Within r2SCAN, O1 Zn1 in P3m1, No. 156 is found to have a cell length a of 3.229 Å, a lattice constant c of 15.69 Å, a mass per unit volume of 5.724 g/cc and an average nearest-neighbour interatomic distance of 1.971 Å. Experimentally, O1 Zn1 (zincite, P63mc) has a density of 5.6 g/cm³.
Within r²SCAN+rVV10, S4 V1 W1 in Amm2, No. 38 is found to have a magnetization M of 0.16 Bohr magnetons per atom.
Within SevenNet-0+D3(BJ) (machine-learned potential), Cl1 Cs3 F2 in P-3m1, No. 164 is found to have a K_0 of 19 GPa.
Ca4Ag3AuP4 in Imm2 was studied in PET-MAD-S 1.6 (machine-learned potential), where its formation enthalpy equals -0.89 eV/atom.
Within r2SCAN, Ge2 Pb2 S1 Te3 in R3m, No. 160 is found to have a lowest zone-center optical phonon frequency (negative if imaginary) of 28.06 cm-1.
Within LAK, ordered Sr0.5Ca0.5O in R-3m, No. 166 (remark: doubtful: it includes the strain energy of another functional's geometry) is found to have a formation enthalpy of -3.11 eV/atom.
Within HSE06, N1 Nb2 Ta1 in Cmmm, No. 65 is found to have an average volume per atom of 14.7 Å³/atom.
Within HISS, MnPt2Ni2 in C2/m is found to have a D(E) averaged from about 0.4 eV below to about 0.4 eV above E_F of 0.373 states/eV per atom, a near-E_F spin polarization of -23.58 % and a highest spin magnetic moment among all atomic sites of 4.320 μB.
Within WC+U, Ni1 O1 in R-3m, No. 166 is found to have a magnetization M of 0.00 Bohr magnetons per atom.
Within r2SCAN, CuZrGe in I4/mmm (on the lattice of CuTiGe) is found to have an average nearest-neighbour interatomic distance of 2.509 Å and an average nearest-neighbor distance at the 9-coordinate Zr site of 2.756 Å.
Within rVV10, Cl1 Ga1 Se1 in P2_1/m, No. 11 is found to have a calculated minimum direct band gap of 2.061 eV.
Br1 Cl2 F4 I1 K4 in Amm2, No. 38 (-4.5% (001) biaxial strain, out-of-plane dimension fixed) was studied in r2SCAN, where its strain energy per atom equals 18.55 meV atom⁻¹ and its direction-averaged in-plane stress σ_ip (positive for tension) equals -3.127 GPa.
Within PBEsol, Ag1 In1 Sr1 in Imm2, No. 44 is found to have an average volume per atom of 26.5 Å³/atom.
H4 K1 N1 S4 W1 in I-4, No. 82 was studied in HISS, where its calculated minimum direct band gap equals 3.249 eV.
Ta2WCO2 in Amm2 was studied in r2SCAN, where its average volume per atom equals 11.2 Å³/atom.
Within HSE06, PrInSe2 in Amm2 is found to have a calculated VBM–CBM gap of 0.00 eV.
S4 Se2 Ti1 V2 in P-3m1, No. 164 was studied in rVV10 (remark: without LO-TO splitting), where its ω_max(Γ) equals 382 cm-1.
Al3 La1 in Pm-3m, No. 221 was studied in r2SCAN, where its electrical resistivity at 300 K equals 19.1 μΩ·cm.
Within r2SCAN, Cu2 Mg1 Sc1 in Fm-3m, No. 225 (ε_biax = -2% in the (111) plane) (remark: without LO-TO splitting) is found to have an ω_max(Γ) of 297 cm-1.
Within r2SCAN, Sc4InC2S in P-6m2 is found to have a D(E) averaged from about 0.2 eV below to about 0.2 eV above E_F of 0.233 states/eV per atom.
As2 Ca1 Mg1 Na2 in P-4m2, No. 115 was studied in r2SCAN, where its lowest zone-center optical phonon frequency (negative if imaginary) equals 15.06 cm-1, its mean clamped-ion dielectric constant equals 6.434 and its isotropically averaged refractive index n(λ → ∞) equals 2.537.
Within optB86b-vdW, C4 Ti1 W3 in Cmmm, No. 65 is found to have a formation enthalpy of -0.17 eV/atom.
Cu1 In1 Sb1 in F-43m, No. 216 was studied in HSE06 (remark: without LO-TO splitting), where its ω_max(Γ) equals 120 cm-1.
Within PET-OMat-S (machine-learned potential), Ba2 Co1 Li2 O2 Se2 in I4/mmm, No. 139 (remark: doubtful: it relaxed to a cell whose proportions differ from the given one's by over 8%) is found to have a VRH shear modulus G of 33.32 GPa, a modulus of elasticity (Hill average) of 83.70 GPa, a C11 of 107.1 GPa, a C12 of 52.80 GPa, a C13 of 37.20 GPa and a C33 of 67.18 GPa.
B1 Ga3 N2 P2 in P-4m2, No. 115 was studied in BEEF-vdW, where its average volume per atom equals 13.9 Å³/atom.
Within HSE06, Ag4 Ca1 S4 Sr1 in C2/m, No. 12 (lattice parameters set to BaCaAg4S4 values) (remark: without LO-TO splitting) is found to have an ω_max(Γ) of 251 cm-1.
Be1 Li1 P1 in P6_3/mmc, No. 194 was studied in PBEsol (remark: without LO-TO splitting), where its ω_max(Γ) equals 568 cm-1.
TiSi2-type RuAl2 (+0.75% strain applied along the [010] axis) was studied in GW (G0W0 from HSE06), where its calculated minimum direct band gap equals 1.686 eV.
Au2In2Sb in P-3m1 (-4.5% uniaxial strain along [11-20]) was studied in PBEsol (remark: doubtful: the k-mesh, or the interpolation on it, may be too coarse), where its strain energy per atom equals 0.690 meV atom⁻¹ and its stress along the uniaxial loading direction (positive for tension) equals -0.684 GPa.
C1 Mo1 N2 Ti2 in I4/mmm, No. 139 was studied in PBEsol, where its lowest zone-center optical phonon frequency (negative if imaginary) equals 162.9 cm-1.
Ag4 O3 S3 in P1, No. 1 was studied in HSE06 (remark: doubtful), where its hole eff. mass (directional harmonic avg.) equals 1.668 mₑ.
Within PET-MAD-S 1.6 (machine-learned potential), C4 Mo1 Ti4 W1 in Pm, No. 6 (+1.5% (001) biaxial strain, out-of-plane dimension fixed) is found to have a lowest zone-center optical phonon frequency (negative if imaginary) of 98.76 cm-1.